Calculated properties

vanadium aluminum carbide MAX phase (P6$_{3}$/mmc), S$_\text{C}$ center, 1 out of 8
functional: DFT (LDA)
remark: doubtful: it includes the strain energy of another functional's geometry
energy of substitution: 0.97 eV

tetragonal CaZn$_{4}$Al$_{2}$ (I4/mmm)
functional: DFT-HSE06
theoretical bandgap: 0.00 eV

tetragonal V$_{2}$Pt$_{3}$Zn (P4/mmm)
functional: DFT-r2SCAN
ΔH$_{f}$: -0.63 eV per atom

InTe (Fm-3m), Sb substituting for In, 3.7% Sb
functional: DFT-PBEsol
remark: doubtful: the k-mesh, or the interpolation on it, may be too coarse
DOS within ~0.4 eV of E$_{F}$: 0.495 states/eV per atom

Ta2GaC MAX phase (P63/mmc), W substituting for Ta, 1 in 16
functional: r2SCAN+rVV10
DOS within ~0.4 eV of E$_{F}$: 0.342 states/eV per atom

cubic FeIr$_{3}$ (Pm$\bar{3}$m), In$_\text{Ir}$ center, 1 out of 24
functional: r2SCAN+rVV10
remark: doubtful: it includes the strain energy of another functional's geometry
energy of substitution: 0.39 eV

trigonal AuCuSn$_{2}$ (P3m1)
functional: DFT-HSE06
DOS within ~0.4 eV of E$_{F}$: 0.294 states/eV per atom

LaYNi2Ge4 (Amm2)
functional: MS-B86bl
DOS within ~0.2 eV of E$_{F}$: 0.432 states/eV per atom